With G0W0@ωB97X-D3(BJ)//ωB97X-D3(BJ), we obtain for gaseous Te(NCO)2 (name: bis(isocyanato)tellurium) a negative of the energy of occupied level 1 relative to vacuum, counted from the highest, degenerate levels grouped of 8.8 eV.

Calculations on the Si/Ti-terminated (131) surface of C54-structured TiSi2 containing one Sn-on-Si point defect at a depth of 0.5 Å (axes chosen so that a < b < c) with BEEF-vdW on rescaled rev-vdW-DF2 geometries (remark: the same calculation in rev-vdW-DF2 missed its lab check on pure metals) yield an E_f(Sn_Si) with μ_Sn from solid α-Sn and μ_Si from solid Si of 0.46 eV and an E_seg (vs. equivalent site 4.6 Å deep, negative when this site is preferred) of -1.05 eV.

With optB88-vdW on rev-vdW-DF2 geometries, we obtain for an ordered monolayer of the carboxylic acid C13H10O2 (R-COOH → RCOO* + ½ H2, R = biphenyl-4-yl) on adsorbate-free Co(0001) surface (2-molecule cell, 3.81 molecules/nm²) (remark: not checked against measurements) a ΔE_rxn per molecule (vs uncoated surface + gas, negative if favourable) of -2.04 eV.

With one-shot HSE06 on r2SCAN+rVV10 orbitals and geometries, we obtain for a freestanding (111)-oriented monoclinic Hf0.5Zr0.5O2 (P21/c) thin film with a thickness of 6 cation layers (Hf and Zr in alternate planes, bare, doped with 2 N for O and 1 O vacancy per 49 Å² cell, dopants in the middle layers) (remark: not checked against measurements) a N dopant formation energy with NH3 as the source and H2O as the sink of 2.991 eV per N.

With PBEsol ΔSCF on r2SCAN+rVV10 geometries, we obtain for an F atom (bonded to C, and to Hf of the surface) of intact adsorbed CF2 on hydroxylated (-111) face of monoclinic-phase HfO2 bearing 2.3 terminal and 2.3 bridging OH groups per square nanometer (surface coverage 0.76 nm⁻²) (remark: its lab check passed, but had no case like this; at best metastable, as a reacted form is lower; a bond of the surface opens) an EB(F 1s) (adsorbate-free surface E_vac = 0, calibrated to one experimental line) of 690.93 eV.

Calculations on C2H6* dissociation to C2H5* + H* at the (110) surface of tungsten with RPBE//rev-vdW-DF2 (remark: not checked against measurements) yield a ΔEr (each adsorbed species calculated separately) of -0.37 eV.

Calculations on F_ad on the Se-terminated surface of free-standing monolayer WSSe (Janus 2H) with r2SCAN+rVV10 with spin–orbit coupling (remark: such values missed their lab check) yield a trap level Et − Ev (+1/0) of -0.43 eV, a trap depth Ec − Et (+1/0) of 2.01 eV, a Fermi-level position of the +1/0 charge-state transition, with the vacuum level as zero of -5.86 eV, a trap level Et − Ev (0/-1) of 0.32 eV, a trap depth Ec − Et (0/-1) of 1.26 eV and a Fermi-level position of the 0/-1 charge-state transition, with the vacuum level as zero of -5.10 eV.

With RPBE, we obtain for a regular As-As bond near the interface of Al2O3 on As-terminated GaAs(001) (1.0 Å into the GaAs from interface 1, the upper As-terminated (001) face of GaAs against Al2O3, total charge 0, reaction: As-As + NH3 → As-NH2 + H-As) (remark: one path at one site in one model; not checked against measurements) an initial-state energy relative to the isolated neutral site and gas-phase NH3 of 0.26 eV and a saddle-point energy relative to the neutral site and NH3 at infinite separation of 1.99 eV.